DFT results

Crystal & Symmetry & Case & Functional & Result \\
\hline
tetragonal C3 Si2 & I4̄m2, No. 119 & - & PET-OMat-S (machine-learned potential) & direction-averaged lattice contribution to the thermal conductivity at 300 K 60.85 W/mK; lattice thermal conductivity perpendicular to the c axis at 300 K 66.98 W/mK; isotopically pure lattice thermal conductivity κ_pure at 300 K, averaged over x, y and z 64.25 W/mK \\
trigonal Al1 N3 Sc2 & P3̄m1, No. 164 & - & PET-MAD-S 1.6 (machine-learned potential) & direction-averaged lattice contribution to the thermal conductivity at 300 K 22.82 W/mK; lattice thermal conductivity perpendicular to the c axis at 300 K 22.32 W/mK; κ_L along the c axis at 300 K 23.83 W/mK; isotopically pure lattice thermal conductivity κ_pure at 300 K, averaged over x, y and z 22.83 W/mK \\
orthorhombic ordered CdS₀.₈Se₀.₂ & Imm2, No. 44 & - & PET-OMat-S (machine-learned potential) & direction-averaged lattice contribution to the thermal conductivity at 300 K 9.330 W/mK; isotopically pure lattice thermal conductivity κ_pure at 300 K, averaged over x, y and z 9.572 W/mK \\
wurtzite BeSe & P63mc & +3% shear strain between [1-100] and [11-20] & PET-OMat-S (machine-learned potential) & direction-averaged lattice contribution to the thermal conductivity at 300 K 80.14 W/mK; lattice thermal conductivity perpendicular to the c axis at 300 K 81.23 W/mK; κ_L along the c axis at 300 K 77.96 W/mK; isotopically pure lattice thermal conductivity κ_pure at 300 K, averaged over x, y and z 182.4 W/mK \\